Simulation summary

| crystal | space group | case | method | result |
|---|---|---|---|---|
| AlC$_{3}$Ga$_{2}$Zr$_{6}$ | #12 | - | r²SCAN | volume 17.0 Å³/atom |
| TiMo3S6Te2 | P3m1 | +3% biaxial strain in the (0001) plane, other dimensions held | rVV10 | lowest optical phonon at the zone centre (negative if imaginary) 13.08 cm⁻¹ |